a-InGaZnO<sub>4</sub> at a low density of 4.75 g/cm³, O atom (bonded to 1 In, 1 Ga and 1 Zn; 1.97 Å from the defect) at interstitial H (charge -1; as a hydroxyl; nearest metals In at 2.6 Å, Zn at 2.7 Å, In at 2.7 Å, Ga at 3.0 Å and Ga at 3.1 Å); HSE06 on r2SCAN geometries (remark: such values missed their lab check; a learned potential made the glass; metals trap two of the electrons, and in HSE06 such forms are almost never as stable as charge +1); quadrupole coupling C_Q of ¹⁷O 5.01 MHz
amorphous indium gallium zinc oxide with an atomic ratio of In:Ga:Zn = 4:2:3, O atom (bonded to 4 In; 2.54 Å from the defect) at interstitial H (charge -1; as H on metal; nearest metals Zn at 1.7 Å, In at 2.0 Å, Ga at 2.5 Å, Zn at 3.0 Å and In at 3.1 Å); HSE06 on r2SCAN geometries (remark: such values missed their lab check; a learned potential made the glass; usually not the lowest form at this charge; includes a lasting rearrangement of the glass); quadrupole coupling C_Q of ¹⁷O 2.08 MHz
amorphous In-Ga-Zn oxide (In:Ga:Zn = 1:3:6), O atom (bonded to 1 In and 3 Zn; 3.13 Å from the defect) at an O vacancy holding one H (charge -1; as H on metal; the missing O was bonded to 1 Ga and 3 Zn; nearest metals Ga at 1.8 Å, Zn at 1.9 Å, Zn at 2.2 Å, Zn at 2.6 Å and Zn at 3.3 Å); HSE06 on r2SCAN geometries (remark: such values missed their lab check; a learned potential made the glass; metals trap two of the electrons, and in HSE06 such forms are almost never as stable as charge +1); quadrupole coupling C_Q of ¹⁷O -2.35 MHz
amorphous indium gallium zinc oxide with an atomic ratio of In:Ga:Zn = 5:1:3, O atom (neighbours Ga at 1.83 Å (which has 4 O), Zn at 1.96 Å (4 O), Zn at 2.05 Å (4 O), In at 2.48 Å (6 O); 2.5 Å from the defect) at interstitial H (charge -1; as H on metal; nearest metals In at 1.8 Å, Zn at 1.9 Å, In at 2.3 Å, Ga at 2.5 Å and Zn at 3.4 Å); LAK on r2SCAN geometries (remark: such values missed their lab check; a learned potential made the glass; usually not the lowest form at this charge); quadrupole coupling C_Q of ¹⁷O 2.94 MHz; field-gradient asymmetry η 0.28
amorphous In-Ga-Zn oxide (In:Ga:Zn = 2:2:1), O atom (bonded to 2 In, 1 Ga and 1 Zn at 2.00 to 2.17 Å), defect-free, quenched sample 5; r2SCAN meta-GGA (remark: such values missed their lab check; a learned potential made the glass); quadrupole coupling C_Q of ¹⁷O 1.54 MHz; field-gradient asymmetry η 0.84
a-In-Ga-O (cation ratio In:Ga = 3:1), O atom (bonded to 4 In; to 3 In without the defect; 3.60 Å from the defect) at interstitial H (charge +1; as a hydroxyl; nearest metals In at 2.7 Å, In at 2.8 Å, In at 2.8 Å, In at 3.0 Å and In at 3.0 Å); LAK on r2SCAN geometries (remark: such values missed their lab check; a learned potential made the glass; includes a lasting rearrangement of the glass); quadrupole coupling C_Q of ¹⁷O 3.37 MHz
amorphous indium gallium zinc oxide with an atomic ratio of In:Ga:Zn = 1:4:1, O atom (bonded to 1 In and 2 Ga; 3.48 Å from the defect) at interstitial H (charge +1; as a hydroxyl; nearest metals In at 2.5 Å, In at 2.7 Å, Ga at 3.0 Å, In at 3.2 Å and In at 3.3 Å); HSE06 on r2SCAN geometries (remark: such values missed their lab check; a learned potential made the glass); quadrupole coupling C_Q of ¹⁷O 6.73 MHz
a-Ga-Zn-O (cation ratio Ga:Zn = 1:5), O atom (neighbours Ga at 1.79 Å (which has 4 O), Zn at 1.92 Å (3 O), Zn at 1.93 Å (4 O); 2.71 Å from the defect) at an O vacancy (charge 0; the missing O was bonded to 1 Ga and 2 Zn; nearest metals Ga at 1.6 Å, Zn at 1.6 Å, Zn at 1.7 Å, Zn at 3.2 Å and Ga at 3.3 Å); HSE06 on r2SCAN geometries (remark: such values missed their lab check; a learned potential made the glass); quadrupole coupling C_Q of ¹⁷O 4.05 MHz; field-gradient asymmetry η 0.69
amorphous In-Zn oxide (In:Zn = 5:1), O atom (bonded to 3 In and 1 Zn; to 4 In and 1 Zn without the defect; 3.34 Å from the defect) at an O vacancy (charge +2; the missing O was bonded to 4 In; nearest metals In at 2.1 Å, In at 2.2 Å, In at 2.4 Å, In at 2.8 Å and In at 3.6 Å); LAK on r2SCAN geometries (remark: such values missed their lab check; a learned potential made the glass); quadrupole coupling C_Q of ¹⁷O -1.07 MHz
amorphous indium gallium zinc oxide with an atomic ratio of In:Ga:Zn = 1:3:2, O atom (bonded to 1 In, 1 Ga and 1 Zn; 2.98 Å from the defect) at an O vacancy holding one H (charge -1; as H on metal; the missing O was bonded to 2 In and 1 Ga; nearest metals In at 1.4 Å, In at 1.8 Å, Ga at 2.3 Å, Zn at 3.4 Å and Zn at 3.4 Å); r2SCAN meta-GGA (remark: such values missed their lab check; a learned potential made the glass; metals trap two of the electrons, and in HSE06 such forms are almost never as stable as charge +1); quadrupole coupling C_Q of ¹⁷O -4.61 MHz; field-gradient asymmetry η 0.63
amorphous indium gallium zinc oxide with an atomic ratio of In:Ga:Zn = 3:1:2, O atom (bonded to 2 In, 1 Ga and 1 Zn at 1.90 to 2.22 Å), quenched structure 1, no defects; HSE06 on r2SCAN geometries (remark: such values missed their lab check; a learned potential made the glass); quadrupole coupling C_Q of ¹⁷O 1.85 MHz
a-Ga-Zn-O (cation ratio Ga:Zn = 2:1), O atom (neighbours Ga at 1.81 Å (which has 4 O), Ga at 1.85 Å (4 O), Ga at 2.17 Å (4 O); 2.59 Å from the defect) at an O vacancy holding one H (charge -1; as H on metal; the missing O was bonded to 3 Ga; nearest metals Ga at 1.4 Å, Ga at 1.6 Å, Ga at 2.2 Å, Ga at 3.4 Å and Zn at 3.4 Å); r2SCAN meta-GGA (remark: such values missed their lab check; a learned potential made the glass; metals trap two of the electrons, and in HSE06 such forms are almost never as stable as charge +1); quadrupole coupling C_Q of ¹⁷O -5.57 MHz; field-gradient asymmetry η 0.84
amorphous indium gallium zinc oxide with an atomic ratio of In:Ga:Zn = 2:1:1, O atom (bonded to 3 In at 2.09 to 2.15 Å), quenched structure 5, no defects; r2SCAN with semicore states (remark: such values missed their lab check; a learned potential made the glass); quadrupole coupling C_Q of ¹⁷O 4.41 MHz
amorphous In-Ga-Zn oxide (In:Ga:Zn = 4:1:1), O atom (of a hydroxyl; neighbours In at 2.13 Å (which has 5 O), In at 2.37 Å (5 O), In at 2.45 Å (6 O); H at 0.980 Å; 0.98 Å from the defect) at interstitial H (charge -1; as a hydroxyl; nearest metals In at 2.4 Å, Zn at 2.5 Å, In at 2.5 Å, In at 2.8 Å and In at 2.9 Å); LAK on r2SCAN geometries (remark: such values missed their lab check; a learned potential made the glass; metals trap two of the electrons, and in HSE06 such forms are almost never as stable as charge +1; includes a lasting rearrangement of the glass); quadrupole coupling C_Q of ¹⁷O -5.71 MHz; field-gradient asymmetry η 0.55
amorphous indium gallium zinc oxide with an atomic ratio of In:Ga:Zn = 3:1:1, O atom (bonded to 4 In; 3.08 Å from the defect) at an O vacancy (charge 0; the missing O was bonded to 1 In and 2 Ga; nearest metals Ga at 1.6 Å, In at 1.7 Å, Ga at 2.4 Å, Zn at 2.6 Å and In at 3.4 Å); r2SCAN meta-GGA (remark: such values missed their lab check; a learned potential made the glass); quadrupole coupling C_Q of ¹⁷O 2.05 MHz; field-gradient asymmetry η 0.67
amorphous In-Zn oxide (In:Zn = 1:1), O atom (bonded to 4 In; 2.27 Å from the defect) at interstitial H (charge -1; as a hydroxyl; nearest metals Zn at 2.2 Å, Zn at 2.4 Å, In at 2.6 Å, In at 2.6 Å and In at 2.7 Å); r2SCAN meta-GGA (remark: such values missed their lab check; a learned potential made the glass; metals trap two of the electrons, and in HSE06 such forms are almost never as stable as charge +1; includes a lasting rearrangement of the glass); quadrupole coupling C_Q of ¹⁷O -2.13 MHz; field-gradient asymmetry η 0.39